Simulation summary

compound  space group  system  functional  result
Hf3Ca2S8  C2/m  at T = 300 K  DFT (r2SCAN)  lattice thermal conductivity along the a axis 3.0 W m-1 K-1; lattice thermal conductivity κl in the b direction 3.6 W m-1 K-1; LTC along the c-axis 4.5 W m-1 K-1
PdAg2O2  Immm  -  DFT (r2SCAN)  rms displacement of Ag along the a axis at 298 K 0.167 Å; b-axis RMS displacement of Ag at 298 K 0.103 Å; √⟨u_c²⟩ of Ag at 298 K 0.130 Å; rms displacement of Pd along the a axis at 298 K 0.092 Å; b-axis RMS displacement of Pd at 298 K 0.087 Å; √⟨u_c²⟩ of Pd at 298 K 0.121 Å
NaGe2N3  Cmc21  at T = 600 K  DFT (r2SCAN)  lattice thermal conductivity along the a axis 11 W m-1 K-1; lattice thermal conductivity κl in the b direction 14 W m-1 K-1; LTC along the c-axis 14 W m-1 K-1
ZnLaF5  C2/c  -  DFT (r2SCAN)  mean vibrational wavenumber of the La sublattice 143 cm⁻¹; mean vibrational wavenumber of the Zn sublattice 194 cm⁻¹; mean vibrational wavenumber of the F sublattice 245 cm⁻¹